Computed values

Task: estimate the r2SCAN, with independent particles result for hexagonal scandium zinc telluride (Sc6ZnTe2) [P-62m] (gap: HSE06, wavelength: 248, period: 100, width: 30, height: 150).
Answer: n_film(248 nm) 2.28 and film extinction coefficient at 248 nm 1.67

Q: What does DFT (r2SCAN) give for the (001) surface of Li6Au [Cmcm]?
A: The work function φ is 2.71 eV.